First-principles data

compound; space group; case; experiment; method; remark; result
tetragonal WGeSi; I4mm, No. 107; at 3 gigapascals; -; DFT-LDA; -; "density of states within about 0.2 eV of the Fermi energy 0.154 states/eV per atom; mean Fermi speed 4.923 10⁵ m/s"
ZrVC2; R-3m; -; -; WC; -; "density of states within about 0.2 eV of the Fermi energy 0.434 states/eV per atom; mean Fermi speed 4.074 10⁵ m/s"
RuMoNiSi6; I4mm; at 4.5 GPa; -; r2SCAN meta-GGA; -; density of states within about 0.2 eV of the Fermi energy 0.316 states/eV per atom
L10 NiFe; P4/mmm; +1% biaxial strain in the (001) plane, other dimensions held; unstrained Fe0.5Ni0.5 (alloy, Fm-3m): ordered moment = 2.6 μB (for Fe, neutron diffraction and magnetometry); WC; -; "density of states within about 0.2 eV of the Fermi energy 0.661 states/eV per atom; mean Fermi speed 4.399 10⁵ m/s; spin polarisation near the Fermi level -46.37 %; highest spin magnetic moment among all atomic sites 2.639 μB"
tetragonal Sb2S2Te; I4/mmm, No. 139; -; -; RPBE; doubtful; density of states within about 0.2 eV of the Fermi energy 0.138 states/eV per atom
β-Ti3Au; Pm-3n; +2% biaxial strain in the (001) plane, other dimensions held; -; r2SCAN meta-GGA; -; "density of states within about 0.2 eV of the Fermi energy 0.956 states/eV per atom; ΔE vs. the undeformed cell 12.65 meV atom⁻¹; average in-plane normal stress (+ tensile, − compressive) 6.402 GPa"
cubic strontium chromium rhenium oxide (Sr2CrReO6); Fm-3m, No. 225; -; -; SCAN; doubtful; density of states within about 0.2 eV of the Fermi energy 0.515 states/eV per atom
Sb2FeAlO6; C2/m; -; -; DFT (PBE); -; "density of states within about 0.2 eV of the Fermi energy 0.297 states/eV per atom; spin polarisation near the Fermi level -62.81 %"